DFT results

When an Ir_In center in bixbyite In2O3 (space group Ia-3, no. 206) (charge +2, spin 1, on the In site with 6 O at a mean 2.18 Å, about Ci symmetry) is calculated with PBEsol on HSE06 geometries, the total spin-up minus spin-down population of the In atoms is 0.07 electrons, the total spin-up minus spin-down population of the Ir atoms is 1.04 electrons and the total spin-up minus spin-down population of the O atoms is 0.90 electrons.

When In on Sn's site next to In on Sn's site in rutile SnO2 (space group P42/mnm) (charge +1, spin 3/2, about C1 symmetry) is calculated with DD-PBE0 on HSE06 geometries (remark: a lower, rearranged state exists; a state with opposed spins is lower; the ground state is unsure), the total spin-up minus spin-down population of the In atoms is -0.02 electrons, the total spin-up minus spin-down population of the O atoms is 3.06 electrons and the total spin-up minus spin-down population of the Sn atoms is -0.04 electrons.

When Se_Si–In_Si in diamond cubic Si (charge 0, spin 1/2, about C3v symmetry) is calculated with PBEsol on HSE06 geometries (remark: probably depends on the cell's size), the total spin-up minus spin-down population of the In atoms is 0.02 electrons, the total spin-up minus spin-down population of the Se atoms is 0.04 electrons and the total spin-up minus spin-down population of the Si atoms is 0.94 electrons.

When P_In–Mg_In in ZB InP (charge 0, spin 1/2, about C1 symmetry) is calculated with r²SCAN on HSE06 geometries, the total spin-up minus spin-down population of the In atoms is 0.13 electrons, the total spin-up minus spin-down population of the Mg atoms is 0.00 electrons and the total spin-up minus spin-down population of the P atoms is 0.87 electrons.